Calculated properties

Compound  Symmetry  System  Theory  Remark  Result
O₂* → 2 O* on Cp-precovered Ru(0001) (1.9 Cp/nm²)  -  1.59 nm² cell  rev-vdW-DF2  this method missed its lab check on clean surfaces' barriers; the saddle is mainly another motion than the bond's breaking  activation energy of the reverse reaction from the separately adsorbed products 3.79 eV
gas-phase reaction [Cu(Me-amd)]2 → 2 Cu(Me-amd)  -  Me-amd: N,N'-dimethylacetamidinato  a collision-limit estimate on ωB97M(2)//PBE0-D3(BJ)  not checked against measurements  upper limit of log10 k∞ (k∞ in s⁻¹) at 200 °C -27.8; upper limit of log10 k∞ (k∞ in s⁻¹) at 300 °C -19.2; upper limit of log10 k∞ (k∞ in s⁻¹) at 400 °C -13.2
CH₃ on Al/Ni-terminated NiAl(110) with preadsorbed Cp (2.4 nm⁻²)  -  1.64 nm² cell  rev-vdW-DF2  this method missed its lab check on clean surfaces; the search may have missed a lower arrangement of the layer; the clean surface's cell may differ in width  change in adsorption energy relative to the clean surface (positive = weaker binding) 0.11 eV
clean (110) facet of W  -  inhibitor layer of thiophene (bound by thiophene → C4H4S*), 1.48 nm² cell  rev-vdW-DF2//r2SCAN+rVV10  r2SCAN+rVV10 missed its lab check on layers' densities and losses  ΔE_rxn per added molecule, 0 → 0.7 nm⁻² -4.10 eV; ΔE_rxn per added molecule, 0.7 → 1.3 nm⁻² -4.04 eV; ΔE_rxn per added molecule, 1.3 → 2 nm⁻² -4.16 eV; ΔE_rxn per added molecule, 2 → 2.7 nm⁻² -3.08 eV; ΔE_rxn per added molecule, 2.7 → 3.4 nm⁻² -0.39 eV
4H-SiC  -  gallium dopant on a silicon site, 4H polytype, charge -1, on the Si site with 4 C at 1.89 to 1.90 Å  DFT-r2SCAN  such values missed their lab check; the frozen core may make Si's shifts 10 to 20% too large  Si 2p ΔBE (initial state, defective minus perfect crystal, 11-atom average at 3.1 Å from the defect center) -0.50 eV
amorphous InGaZnO4 (cooled at 3 K/ps)  -  O atom (bonded to 1 In and 3 Ga; 2.74 Å from the defect) at an O vacancy holding two H (charge +2; as one H on metal and a hydroxyl; the missing O was bonded to 3 In and 1 Zn; nearest metals In at 2.1 Å, In at 2.1 Å, In at 2.6 Å, Zn at 2.7 Å and Ga at 3.2 Å)  DFT-r2SCAN  not checked against measurements; a learned potential made the glass; without the cell's charged background, about 0.2 eV higher per unit of positive charge; with the core hole its sign may differ  initial-state O 1s core-level shift (CLS) from the mean O binding energy in the defect-free film 0.53 eV; initial-state O 1s core-level binding energy shift relative to the same atom in the defect-free structure 0.24 eV
α-cristobalite SiO₂(101) with a surface Si-H density of 4.9 nm⁻²  -  reaction Si-H* + SiMe3(NMe2) → Si-NMe2* + SiHMe3 (SiMe3(NMe2) = (dimethylamino)trimethylsilane), 1.63 nm² cell  ωB97M-V//r2SCAN+rVV10  r2SCAN+rVV10 missed its lab check on barriers  activation energy from the adsorbed state 1.49 eV; energy of the transition state with respect to the separated reactants 1.00 eV
the reaction Al(N(CH3)2)Cl2* → AlCl2* + N(CH3)2* on Al-terminated γ-TiAl(110)  -  -  r2SCAN+rVV10//rev-vdW-DF2  the same calculation in rev-vdW-DF2 missed its lab check; the slab's lower magnetic state isn't used  ETS − EIS, with the adsorbed reactant as initial state 1.03 eV; saddle-point energy with respect to the gaseous reactant -1.58 eV
gaseous GeOI2  -  name: diiodooxogermanium  B2GP-PLYP-D3(BJ)//ωB97X-D3(BJ)  -  first vertical ionization energy 10.04 eV
free-standing (011) slab of nonpolar orthorhombic (Pbcn) HfO₂ with 5 cation layers  -  indexed on a 4.9 × 5.7 × 5.2 Å cell, bare  r2SCAN+rVV10  not checked against measurements; it may have no barrier to the lower form; only metastable; the k-mesh can miss a band edge  ionization energy averaged over both surfaces 6.65 eV; χ (mean of both faces) 1.96 eV; calculated bandgap energy (counting any surface states) 4.69 eV
Ruddlesden-Popper phase Sr₃Ti₂O₇  -  (001) film at 0% biaxial strain, space group I4/mmm  DFT (LDA)  not checked against measurements  calculated bandgap energy 1.91 eV
Si₄₀C₄₄H₆₀ model of a-SiC:H at 42 at% H  -  reaction Si-H + H2O → Si-OH + H2 of one molecule with one Si-H bond, at one 1.48 Å bond picked as typical, with the attacked Si bonded to H at 1.48, C at 1.85, C at 1.87 and C at 1.89 Å, and the leaving H to 1 Si  rev-vdW-DF2 on r2SCAN+rVV10 geometries  the same calculation in r2SCAN+rVV10 missed its lab check on reaction energies; the glass is a bond-switching model  reaction energy ΔE (from the isolated molecule and bare glass, byproduct released as gas, negative if favorable) -0.79 eV
MoSi₂  I4/mmm, tetragonal  C11b structure, under a constant hydrostatic tension of 2 GPa, in tension along [001], other stresses relaxed, stress and strain counted from the hydrostatic state  RPBE  not checked against measurements; in r2SCAN an instability sets in before the peak  ideal strength in tension (first peak of the true stress vs. strain curve) 31.7 GPa; critical engineering strain εc at peak tensile stress 17.5 %
(32-52) twin boundary in WC-type WC  -  -  r2SCAN + Landauer transport  this method missed its lab check on pure metals' clean boundaries  resistance-area product 5.33 fΩ m²; average electron reflection coefficient 59.3 %; area-normalized Landauer conductance 0.1113 ×10¹⁵ S/m²
gas-phase dissociation Ru(allyl)(CO)2⁺ → Ru(CO)2⁺ + allyl  -  -  ωB97M-V//ωB97X-D3(BJ)  not checked against measurements  dissociation energy (T = 0 K) 3.21 eV
gaseous [LiF]2  -  name: lithium fluoride dimer  ωB97M-V without VV10//ωB97X-D3(BJ)  -  dipole moment 0.01 D